{"compound": "Ti3Te7", "space_group": "R-3m", "method": "r2SCAN+rVV10", "energy of formation [eV per atom]": -0.7}
{"compound": "InCr2W2O3F9", "space_group": "No. 155", "method": "r2SCANh", "energy of formation [eV per atom]": -2.4}
{"compound": "YC3N5", "space_group": "No. 14", "method": "r2SCAN+rVV10", "volume [Å³ per atom]": 10}
{"compound": "Zn2Ti2O5", "space_group": "C2/m", "method": "r2SCAN+U", "volume [Å³ per atom]": 12}